Calculations on one impact of a neutral 5 eV H atom on F-Si(100)(2×1) with one Si-F bond on each dimer atom (normal incidence, aimed 0.1 Å from the highest Si atom, on a line passing 0.59 Å from an F 1.5 Å above the top and 0.10 Å from an Si at the top, slab at 0 K, depths below the host's highest atom, negative above it) with r2SCAN molecular dynamics (remark: one trajectory, not a mean) yield a depth of the projectile at t = 13.9 fs of -1.14 Å, a depth of the projectile at t = 16.7 fs of -0.80 Å, a depth of the projectile at t = 30.9 fs of -1.19 Å, a depth of the projectile at t = 47.2 fs of -0.76 Å, a depth of the projectile at t = 66.8 fs of -1.42 Å and a depth of the projectile at t = 86.2 fs of -3.02 Å.